Computed values

crystal; case; theory; remark; result
Si(100)-(2×1) surface with every surface dimer terminated by one H per atom; etch step (*Si)2(*SiH)Si(OH) + H2O(g) + H2O(g) → (*Si)2Si(OH)2 + *SiH2 + H2O(g) (H2O breaking the Si-Si dimer bond, with a second H2O as the proton's relay), 1.18 nm² cell; transition-state theory on RPBE//r2SCAN+rVV10; r2SCAN+rVV10 missed its lab check on barriers; "log10 of the first-order rate constant in s⁻¹ for reaction of the adsorbed reactant at 25 °C -16.2; log10 of the first-order rate constant in s⁻¹ for reaction of the adsorbed reactant at 250 °C -4.5"
α-cristobalite SiO2(101) with 4.9 single silanols per nm²; "etch step (*NH)(*O)2SiF + HF(g) + NH3(g) → (*NH)(*O)SiF2 + *OH + NH3(g) (HF breaking the Si-O back bond, with NH3 as the proton's relay; NH in place of one of the site's O neighbours), 1.63 nm² cell"; transition-state theory on HSE06-D3(BJ)//r2SCAN+rVV10 with a CCSD(T) cluster correction; "r2SCAN+rVV10 missed its lab check on barriers; a barrierless path may exist; a lower adsorbed state, with the proton already passed, may exist; the products lie above the transition state; the saddle may be that of another motion"; "base-10 logarithm of the first-order rate constant in s⁻¹ for reaction of the adsorbed reactant at 25 °C -5.8; base-10 logarithm of the first-order rate constant in s⁻¹ for reaction of the adsorbed reactant at 250 °C 2.1; base-10 logarithm of the first-order rate constant in s⁻¹ for reaction of the adsorbed reactant at 600 °C 6.2"
clean Si(001)-2×1, with its top layer of Ge; reaction Si2H6(g) → Si2H5* + H* (dissociative adsorption) at the two atoms of one dimer (bare Ge and bare Ge), 2.36 nm² cell; transition-state theory on rev-vdW-DF2//r2SCAN+rVV10; r2SCAN+rVV10 missed its lab check on barriers; "log₁₀ of the first-order rate constant for reaction from the adsorbed state, in s⁻¹, at 800 °C 9.3; log₁₀ of the first-order rate constant for reaction from the adsorbed state, in s⁻¹, at 1000 °C 9.7"